Computed values

With HISS, we obtain for Zr on Ga's site next to a vacancy of Ga in β-Ga2O3 in C2/m (on the Ga site with 4 O neighbours at a mean 1.84 Å and the Ga site with 4 O neighbours at a mean 1.84 Å, net spin 2 μB at charge 0 and 1 μB at charge -1) (remark: it has rearranged away from the named sites; one charge is never the lowest (negative U); such values missed their lab check) an emission linewidth at 0 K for electron capture by the 0 charge state of 0.58 eV.

With HSE06 hybrid DFT, we obtain for W on Ga's site near the interface of amorphous SiO2 on β-Ga2O3(-201) (2.6 Å into the β-Ga2O3 from interface 1) (remark: one site in one model) a Fermi-level position of the +3/+2 charge-state crossover above the β-Ga2O3 VBM of 1.73 eV, a Fermi-level position of the +2/+1 charge-state crossover above the β-Ga2O3 VBM of 2.99 eV and a Fermi-level position of the +1/0 charge-state crossover above the β-Ga2O3 VBM of 3.96 eV.